- GeSi3O8 in C2, +1% biaxial strain in the (001) plane: HSE06@PBE calculated E_gap 6.5 eV
- MoNb in Cmmm, -1.5% equibiaxial strain in (100): LDA calculated E_gap 0.0 eV